DFT results

NaYTe$_{2}$ (R$\bar{3}$m, No. 166); hybrid DFT (HSE06); theoretical direct gap E$_{g}$^dir 2.98 eV; theoretical electronic band gap E$_{g}$ with SOC included 1.54 eV
La$_{2}$CuNbO$_{6}$ (P2$_{1}$/c, No. 14); hybrid DFT (HSE06); theoretical direct gap E$_{g}$^dir 2.74 eV; theoretical electronic band gap E$_{g}$ with SOC included 2.72 eV